- tetragonal ordered InSb0.5As0.5 in P-4m2, Na in an interstitial position (Na_i): the study of a defect (r²SCAN+rVV10, against HSE06's band edges) ΔEf of the defect at midgap under optimal growth conditions for its formation -0.05 eV, midgap interstitial formation energy E_form relative to the elemental phase -0.80 eV
- orthorhombic strontium orthostannate in Cmce, S in an interstitial position (S_i): the study of a defect (r²SCAN, against HSE06's band edges) ΔEf of the defect at midgap under optimal growth conditions for its formation 3.32 eV, midgap interstitial formation energy E_form relative to the elemental phase 2.07 eV
- ZnBe2Se3 in Cc, As on Se's site: the study of a defect (r²SCAN, against HSE06's band edges, with one trapped carrier's self-interaction removed) ΔEf of the defect at midgap under optimal growth conditions for its formation 0.31 eV
- α-strontium aluminate, Li in an interstitial position (Li_i): the study of a defect (r²SCAN, against HSE06's band edges) ΔEf of the defect at midgap under optimal growth conditions for its formation -1.23 eV, midgap interstitial formation energy E_form relative to the elemental phase -1.80 eV